Calculated properties

Q: What does r²SCAN give for the neutral Ge vacancy (VGe) in orthorhombic ordered TiGe0.25Si1.75 (space group I2_12_12_1) (under germanium-rich conditions)?
A: The E_f is 2.2 eV.

Task: estimate the r²SCAN result for a neutral As vacancy in chalcopyrite ZnGeAs2 (space group I-42d) (As-rich).
Answer: E_f 2.3 eV

Q: What does r²SCAN give for the neutral Co vacancy (VCo) in orthorhombic Fe7Co (space group Immm) (under cobalt-rich conditions)?
A: The E_f is 2.5 eV.

Task: estimate the r²SCAN result for the neutral S vacancy (VS) in rhombohedral silver indium sulfide (space group R-3m) (under sulfur-rich conditions).
Answer: E_f 1.9 eV

Q: What does r²SCAN give for the neutral Ba vacancy (VBa) in monoclinic barium bismuthate (space group C2/m) (under barium-rich conditions)?
A: The E_f is 6.7 eV.

Task: estimate the r²SCAN result for a neutral Zn vacancy in Ca2MgZn5 (space group Cmcm) (site 4c at 0 0.39 0.25, Zn-rich) (remark: ends as Mg on Zn's site beside a vacancy of Mg).
Answer: E_f 0.5 eV

Q: What does r2SCAN+U give for the neutral vanadium vacancy (Vac_V) in monoclinic vanadium dioxide (space group P2_1/c) (under vanadium-rich conditions)?
A: The E_f is 6.0 eV.

Q: What does r²SCAN give for the neutral Ca vacancy (VCa) in rhombohedral Ba2CaC6O6N6 (space group R-3) (under calcium-rich conditions)?
A: The E_f is 10.8 eV.

Task: estimate the r²SCAN result for the neutral P vacancy (VP) in tetragonal NdRh2P2 (space group P4/nmm) (Wyckoff position 2b (0.75, 0.25, 0.5), in the P-rich limit).
Answer: E_f 1.2 eV

Task: estimate the r²SCAN result for the neutral Al vacancy (VAl) in cubic Nb3Al2N (space group P4_132) (under aluminum-rich conditions).
Answer: E_f 2.3 eV

Q: What does r2SCAN+rVV10 give for the neutral Te vacancy (VTe) in beta-tellurium dioxide (space group Pbca) (under tellurium-rich conditions)?
A: The E_f is 5.7 eV.

Q: What does r²SCAN give for the neutral P vacancy (VP) in tetragonal tin monophosphide (space group I4mm) (under phosphorus-rich conditions)?
A: The E_f is 0.9 eV.

Task: estimate the r2SCAN+U result for a neutral F vacancy in perovskite KNiF3 (space group Pm-3m) (F-rich).
Answer: E_f 6.0 eV

Q: What does r²SCAN give for the neutral S vacancy (VS) in monoclinic ordered GeTe0.5S0.5 (space group P2_1/m) (under sulfur-rich conditions) (remark: Another defect let the crystal relax to a form that is 6 meV per atom lower, so the crystal is unstable at 0 K)?
A: The E_f is 1.4 eV.

Q: What does r²SCAN give for the neutral Nb vacancy (VNb) in α-copper niobate (in the niobium-rich limit, 4e position at fractional coordinates 0.27, 0.16, 0.65)?
A: The E_f is 12.8 eV.

Q: What does r²SCAN give for a neutral Hf vacancy in Hf2InC MAX phase (space group P63/mmc) (Hf-rich)?
A: The E_f is 5.2 eV.

Task: estimate the r²SCAN result for the neutral Rh vacancy (VRh) in orthorhombic Rh2Si (space group Pnma) (Rh-rich chemical potential, lattice site 4c, frac. coords. [0.03, 0.25, 0.2]).
Answer: E_f 1.4 eV

Task: estimate the r²SCAN result for the neutral S vacancy (VS) in monoclinic hexaindium heptasulfide (space group P2_1/m) (in the sulfur-rich limit, 2e position at fractional coordinates 0.75, 0.25, 0.32).
Answer: E_f 2.1 eV

Q: What does r²SCAN give for the neutral Se vacancy (VSe) in tetragonal Ba2Ag2NiO2Se2 (space group I4/mmm) (under selenium-rich conditions)?
A: The E_f is 2.3 eV.

Task: estimate the r²SCAN result for a neutral Cu vacancy in CuNbTe2 (space group P21/m) (Cu-rich).
Answer: E_f 0.0 eV

Task: estimate the r²SCAN result for the neutral Ca vacancy (VCa) in orthorhombic Ca2CdP2 (space group Cmc2_1) (Wyckoff position 4a at (0, 0.2, 0.35), Ca-rich limit).
Answer: E_f 4.1 eV

Q: What does r²SCAN give for the neutral Cu vacancy (VCu) in chalcopyrite copper aluminum disulfide (space group I-42d) (under copper-rich conditions)?
A: The E_f is 0.7 eV.

Task: estimate the r²SCAN result for the neutral Ge vacancy (VGe) in tetragonal Ta5Ge3 (space group I4/mcm) (8h position, fractional coordinates 0.36, 0.86, 0, under germanium-rich conditions).
Answer: E_f 1.6 eV

Task: estimate the r²SCAN result for the neutral Ba vacancy (VBa) in tetragonal BST50 (space group P4/mmm) (under barium-rich conditions).
Answer: E_f 9.3 eV

Q: What does r²SCAN give for a neutral Ni vacancy in W2NiP3 (space group C2/m) (site 2a at 0 0 0, Ni-rich) (remark: Another defect let the crystal relax to a form that is 9 meV per atom lower, so the crystal may be unstable, though in a metal so small a gain may come from the sampling of k-points)?
A: The E_f is 0.3 eV.

Task: estimate the r²SCAN result for the neutral Ba vacancy (VBa) in tetragonal Ba7SrTi8O24 (space group I4mm) (Wyckoff position 2a at (0, 0, 0.25), Ba-rich limit).
Answer: E_f 9.3 eV

Q: What does r2SCAN+rVV10 give for a neutral S vacancy in 2H-WS2 (space group P63/mmc) (S-rich)?
A: The E_f is 3.2 eV.

Q: What does r2SCAN+rVV10 give for the neutral Se vacancy (VSe) in orthorhombic lead selenide (space group Cmcm) (under selenium-rich conditions)?
A: The E_f is 2.4 eV.

Q: What does r²SCAN give for the neutral O vacancy (VO) in orthorhombic Sr2Bi2O7 (space group Imma) (8h position, fractional coordinates 0, 0.09, 0.27, under oxygen-rich conditions)?
A: The E_f is 1.7 eV.

Q: What does r²SCAN give for the neutral Ti vacancy (VTi) in Ruddlesden–Popper NaPrTiO4 (under titanium-rich conditions)?
A: The E_f is 13.9 eV.

Task: estimate the r²SCAN result for the neutral S vacancy (VS) in orthorhombic barium zinc oxysulfide (space group Cmcm) (under sulfur-rich conditions).
Answer: E_f 3.9 eV

Q: What does r²SCAN give for the neutral Bi vacancy (VBi) in tetragonal Zr4MnBi2 (space group I4/mcm) (under bismuth-rich conditions)?
A: The E_f is 3.4 eV.